Computed values

rhombohedral SrNi₂(AsO₄)₂ (R3̄, #148), 300 K
functional: r2SCAN+U
frequency below which phonons contribute 50% of κL in 100 nm grains: 112 cm^-1
frequency below which phonons contribute 90% of κL in 100 nm grains: 368 cm^-1

monoclinic Zn₃Se₂S (Cc, #9), 300 K
functional: r2SCAN meta-GGA
frequency below which phonons contribute 50% of κL in 100 nm grains: 59 cm^-1
frequency below which phonons contribute 90% of κL in 100 nm grains: 127 cm^-1

PbCuP2O7 (P21/c), at 600 K
functional: r2SCAN meta-GGA
frequency below which phonons contribute 50% of κL in 100 nm grains: 45 cm^-1
frequency below which phonons contribute 90% of κL in 100 nm grains: 354 cm^-1

monoclinic KBiGeS₄ (P2₁/c, #14), 300 K
functional: r2SCAN+rVV10
frequency below which phonons contribute 50% of κL in 100 nm grains: 28 cm^-1
frequency below which phonons contribute 90% of κL in 100 nm grains: 143 cm^-1

orthorhombic BaIn₂Te₂Se₂ (Cccm, #66), 600 K
functional: r2SCAN+rVV10
frequency below which phonons contribute 50% of κL in 100 nm grains: 30 cm^-1
frequency below which phonons contribute 90% of κL in 100 nm grains: 86 cm^-1

cubic La₃Au₃Sb₄ (I4̄3d, #220), 600 K
functional: r2SCAN+rVV10
frequency below which phonons contribute 50% of κL in 100 nm grains: 33 cm^-1
frequency below which phonons contribute 90% of κL in 100 nm grains: 68 cm^-1

orthorhombic Ba₂FeS₃ (Pnma, #62), 600 K
functional: r2SCAN+rVV10
frequency below which phonons contribute 50% of κL in 100 nm grains: 47 cm^-1
frequency below which phonons contribute 90% of κL in 100 nm grains: 108 cm^-1

monoclinic La₂NiMnO₆ (P2₁/c, #14), 300 K
functional: r2SCAN+U
frequency below which phonons contribute 50% of κL in 100 nm grains: 73 cm^-1
frequency below which phonons contribute 90% of κL in 100 nm grains: 271 cm^-1